r2SCAN+rVV10 gives InAsTe₃ (P2₁/m, No. 11) (remark: without scattering by electrons) a lattice contribution to the thermal conductivity along b at room temperature (Boltzmann transport, r2SCAN meta-GGA) of 1.60 W/m·K, a κ_ph ∥ c (300 K, BTE, r2SCAN) of 0.48 W/m·K and a largest principal value of the r2SCAN BTE lattice thermal conductivity tensor at room temperature of 1.60 W/m·K.